First-principles data

crystal  symmetry  system  theory  CIE b*  CIELAB chroma C*ab  total solar absorptance of a smooth, flat surface [%]  VLT of a 10 nm film [%]  hyperbolic bandwidth [eV]
Lu3Br8  P-3m1  wavelength: 633, thickness: 10  r2SCAN+rVV10  -6  6  83  97  0.73